HSE06+D3(BJ) predicts that SbPOCl8 (Pnma, orthorhombic) (remark: without LO-TO splitting) has a highest-frequency Γ mode without LO–TO splitting of 1178 cm⁻¹.
PET-OMAD-S+D3(BJ) (machine-learned potential) gives Al4Te2SeS (R3m, rhombohedral) (remark: without LO-TO splitting) a highest-frequency Γ mode without LO–TO splitting of 448 cm⁻¹.
MACE-MPA-0 (machine-learned potential) predicts that CuMn4Ti5 (P4/mmm, tetragonal) (remark: without LO-TO splitting) has a highest-frequency Γ mode without LO–TO splitting of 267 cm⁻¹.
MACE-MPA-0 (machine-learned potential) predicts that InV3 (P4/mmm, tetragonal) (remark: without LO-TO splitting) has a highest-frequency Γ mode without LO–TO splitting of 190 cm⁻¹.
PET-OMat-S (machine-learned potential) predicts that BiCeTe (P4/nmm, tetragonal) (remark: without LO-TO splitting) has a highest-frequency Γ mode without LO–TO splitting of 118 cm⁻¹.
PET-OMat-S+D3(BJ) (machine-learned potential) predicts that C6H6N2O2Te (P-1) (at 1 GPa) (remark: without LO-TO splitting) has a highest-frequency Γ mode without LO–TO splitting of 3323 cm⁻¹.
r2SCAN predicts that SnCuPd2 (P4/mmm, tetragonal) (remark: without LO-TO splitting) has a highest-frequency Γ mode without LO–TO splitting of 202 cm⁻¹.
MACE-MPA-0 (machine-learned potential) predicts that Ca2CoOsO6 (I4/m) (remark: without LO-TO splitting) has a highest-frequency Γ mode without LO–TO splitting of 672 cm⁻¹.
PET-OMat-S (machine-learned potential) gives La3Fe2N6 (I4/mmm) (remark: without LO-TO splitting) a highest-frequency Γ mode without LO–TO splitting of 627 cm⁻¹.
EAM (force field) predicts that Al5Co4Pt (P4/m, tetragonal) (remark: doubtful: it relaxed to a cell whose proportions differ from the given one's by over 8%; without LO-TO splitting) has a highest-frequency Γ mode without LO–TO splitting of 324 cm⁻¹.
rVV10 gives Ni4Rh (I4/mmm, tetragonal) (remark: without LO-TO splitting) a highest-frequency Γ mode without LO–TO splitting of 267 cm⁻¹.
SevenNet-0 (machine-learned potential) gives Al3CuNi4 (Pmmm, orthorhombic) (remark: without LO-TO splitting) a highest-frequency Γ mode without LO–TO splitting of 326 cm⁻¹.
PBEsol predicts that TaRu4Au (F-43m) (remark: without LO-TO splitting) has a highest-frequency Γ mode without LO–TO splitting of 353 cm⁻¹.
PBEsol gives VAuO3 (R-3, rhombohedral) (remark: without LO-TO splitting) a highest-frequency Γ mode without LO–TO splitting of 746 cm⁻¹.
PBEsol predicts that GaCu5 (Cmmm, orthorhombic) (remark: without LO-TO splitting) has a highest-frequency Γ mode without LO–TO splitting of 241 cm⁻¹.
PBEsol predicts that PbCrF6 (Fm-3m) (remark: without LO-TO splitting) has a highest-frequency Γ mode without LO–TO splitting of 614 cm⁻¹.
SevenNet-0 (machine-learned potential) gives NiPt3Fe3Mn (Pmm2, orthorhombic) (remark: without LO-TO splitting) a highest-frequency Γ mode without LO–TO splitting of 186 cm⁻¹.
HSE06 predicts that TaZnAl2 (P4/mmm) (remark: without LO-TO splitting) has a highest-frequency Γ mode without LO–TO splitting of 336 cm⁻¹.
rVV10 gives C38H40Cl6N6O2S2 (P-1, triclinic) (at 0.5 GPa) (remark: without LO-TO splitting) a highest-frequency Γ mode without LO–TO splitting of 3117 cm⁻¹.
PBEsol gives Ga5Ir2 (C2/c, monoclinic) (remark: without LO-TO splitting) a highest-frequency Γ mode without LO–TO splitting of 288 cm⁻¹.
PET-OMat-S (machine-learned potential) gives SnNiAg (F-43m, cubic) (remark: without LO-TO splitting) a highest-frequency Γ mode without LO–TO splitting of 200 cm⁻¹.
PBEsol gives Co4BaO7 (P6_3/m, hexagonal) (remark: not the ground state; doubtful; without LO-TO splitting) a highest-frequency Γ mode without LO–TO splitting of 653 cm⁻¹.
PBEsol predicts that AlB2-type CrB2 (P6/mmm) (+3% biaxial strain in the (0001) plane, other dimensions held) (remark: without LO-TO splitting) has a highest-frequency Γ mode without LO–TO splitting of 832 cm⁻¹.
r2SCAN gives Cu2VZrGe4 (P4mm, tetragonal) (remark: without LO-TO splitting) a highest-frequency Γ mode without LO–TO splitting of 259 cm⁻¹.
MACE-MPA-0 (machine-learned potential) gives AlGa2Mn5 (I4/mmm, tetragonal) (remark: not the ground state; without LO-TO splitting) a highest-frequency Γ mode without LO–TO splitting of 304 cm⁻¹.
PET-OMat-S (machine-learned potential) gives Pd6Ba2SiAs (R-3m, rhombohedral) (remark: without LO-TO splitting) a highest-frequency Γ mode without LO–TO splitting of 398 cm⁻¹.
PBEsol predicts that Mo2U (Cmcm, orthorhombic) (remark: without LO-TO splitting) has a highest-frequency Γ mode without LO–TO splitting of 296 cm⁻¹.
MACE-MPA-0 (machine-learned potential) gives ZnCa4Se5 (R-3m, rhombohedral) (remark: without LO-TO splitting) a highest-frequency Γ mode without LO–TO splitting of 257 cm⁻¹.
SevenNet-l3i5 (machine-learned potential) gives Ru2CuPt2Co2 (Pm, monoclinic) (remark: without LO-TO splitting) a highest-frequency Γ mode without LO–TO splitting of 310 cm⁻¹.
r2SCAN gives CdNiPt4 (P4/mmm, tetragonal) (remark: without LO-TO splitting) a highest-frequency Γ mode without LO–TO splitting of 241 cm⁻¹.
PET-MAD-S 1.6 (machine-learned potential) gives V2LaSi2C (P4/mmm, tetragonal) (remark: without LO-TO splitting) a highest-frequency Γ mode without LO–TO splitting of 592 cm⁻¹.
MACE-MPA-0 (machine-learned potential) gives RhScBaO6 (P312, trigonal) (remark: without LO-TO splitting) a highest-frequency Γ mode without LO–TO splitting of 597 cm⁻¹.